Simulation summary

According to r2SCAN, Sr3Ca12Mg (P4/mmm) has an atomic volume of 43.9 Å³ per atom. At the r2SCAN+rVV10 level, Y2BiAs (P63/mmc) shows an orbital-resolved DOS at E_F for Y 4d (eV⁻¹ per Y atom) of 0.22, an orbital-resolved DOS at E_F for Bi 6s (eV⁻¹ per Bi atom) of 0.001, an orbital-resolved DOS at E_F for Bi 6p (eV⁻¹ per Bi atom) of 0.16, an orbital-resolved DOS at E_F for As 4s (eV⁻¹ per As atom) of 0.001 and an orbital-resolved DOS at E_F for As 4p (eV⁻¹ per As atom) of 0.046. According to r2SCAN, La2Ru2Al3 (C2/m) has an absorption cross section per particle volume (C_abs/V) for a small sphere immersed in water, 400 to 700 nm of 15 μm²/μm³ and an absorption cross section per particle volume (C_abs/V) for a small sphere immersed in water, 700 to 1350 nm of 4.5 μm²/μm³. According to r2SCAN+U, O5Sr2Ti2 (Pbam, orthorhombic) has a Ti–O nearest-neighbor distance of 1.94 angstrom and a Sr–O nearest-neighbor distance of 2.65 angstrom. According to r2SCAN+rVV10, IrS6Ta2 (C2/m, monoclinic) has a Ta–S nearest-neighbor distance of 2.36 angstrom and an Ir–S nearest-neighbor distance of 2.40 angstrom. According to r2SCAN, TiTaGeC (P-6m2) has an absorption cross section per particle volume (C_abs/V) for a small sphere immersed in water, 400 to 700 nm of 15 μm²/μm³ and an absorption cross section per particle volume (C_abs/V) for a small sphere immersed in water, 700 to 1350 nm of 5.7 μm²/μm³. According to r2SCAN+rVV10, C8H20Br2N2 (P2_1/c, monoclinic) has a C–H nearest-neighbor distance of 1.09 angstrom, a C–N nearest-neighbor distance of 1.50 angstrom and a H–Br nearest-neighbor distance of 2.71 angstrom. According to r2SCAN, Ir3Mg2Si (R-3m, rhombohedral) has a per-atom electron population of the occupied Ir(5d) states of 8.3, a band center ε_5d − E_F of occupied Ir states of -2.86 eV, a per-atom electron population of the occupied Si(3p) states of 2.9 and a band center ε_3p − E_F of occupied Si states of -4.79 eV. At the r2SCAN + SOC level, B5Lu3O12 (Pmna, orthorhombic) shows a valence-band spin splitting Δ_v of 0.00 meV, a valence-band linear Rashba/Dresselhaus spin-splitting coefficient of 0.00 eV Å, a conduction band spin-splitting energy of 0.00 meV and a conduction-band spin-splitting constant α of 0.00 eV Å. According to r2SCAN, Co3Pt (Pmm2, orthorhombic) has a plasma energy of 5.77 eV, a Fermi velocity v_F (rms) of 4.81 ×10⁵ m/s, a λ × ρ_0 of 9.18 ×10⁻¹⁶ Ω m², a minimum plasma energy ħω_p of 5.36 eV, a highest plasma frequency ω_p in any direction of 6.23 eV and a ρ × λ (best axis) of 7.39 ×10⁻¹⁶ Ω m². According to r2SCAN, rhombohedral Co17Th2 has a distance between nearest cobalt atoms of 2.31 angstrom and a Th–Co nearest-neighbor distance of 3.01 angstrom. At the r2SCAN level, PdRh5 (Cmmm, orthorhombic) shows a wavelength at the reflectance minimum of 420 nm and a R at the reflectance dip of 76 %. According to r2SCAN, HfTiCoRh (F-43m) has an unscreened intraband plasma energy of 4.08 eV, a first (lowest) plasmon energy of 14.44 eV, a solar absorptance of an opaque sample of 46 %, a luminous transmittance of a 10 nm thick film of 27 % and a mean ε2 over 800–2500 nm (interband only, no Drude term) of 33. According to r2SCAN, SrPd2P2 (I4/mmm) has a real part of the dielectric constant at a wavelength of 633 nm of 2.2 and an imaginary part of the relative permittivity at 633 nm of 13. According to r2SCAN, Rh4RuV4 (I4/mmm, tetragonal) has a plasma energy of 3.09 eV, a Fermi velocity v_F (rms) of 2.35 ×10⁵ m/s, a λ × ρ_0 of 13.9 ×10⁻¹⁶ Ω m², a minimum plasma energy ħω_p of 2.69 eV, a highest plasma frequency ω_p in any direction of 3.76 eV and a ρ × λ (best axis) of 10.5 ×10⁻¹⁶ Ω m². At the r2SCAN level, AcGeRuO6 (P-31c) shows a spacing between the uppermost valence band and the next one of like spin of 0.00 eV.